low-density non-crystalline InGaZnO4 (mass density 5.53 g/cm³), O atom (bonded to 2 In, 1 Ga and 1 Zn; 3.22 Å from the defect) at an O vacancy (charge 0; the missing O was bonded to 1 In, 1 Ga and 1 Zn; nearest metals Zn at 2.2 Å, In at 2.2 Å, Ga at 2.6 Å, Zn at 3.2 Å and Zn at 3.3 Å) by r²SCAN (remark: such values missed their lab check; a learned potential made the glass; it may ionize in a larger cell) => ¹⁷O quadrupole coupling constant (C_Q) -2.98 MHz, EFG asymmetry parameter η 0.71
amorphous In-Ga-Zn oxide (In:Ga:Zn = 2:1:1), O atom (bonded to 3 In and 1 Zn; to 2 In and 1 Zn without the defect; 2.76 Å from the defect) at an O vacancy (charge 0; the missing O was bonded to 2 In and 2 Zn; nearest metals In at 1.3 Å, In at 1.8 Å, Zn at 2.3 Å, Zn at 2.7 Å and Ga at 3.5 Å) by LAK on r²SCAN geometries (remark: such values missed their lab check; a learned potential made the glass; includes a lasting rearrangement of the glass) => ¹⁷O quadrupole coupling constant (C_Q) -1.50 MHz